Simulation summary

1. B4C (space group Cm): an independent-particle absorption spectrum (r2SCAN+rVV10, shifted to HSE06's gap) computed absorption onset relative to the band gap 0.68 eV, birefringence (λ = 589 nm) 0.056, RI at 589 nm 2.66 [expt.: B4C (R-3m): refractive index 3.19 (at 18500 nm)]
2. tetragonal ZrScN$_2$ (space group No. 123): r²SCAN shear modulus G 179 GPa, E 431 GPa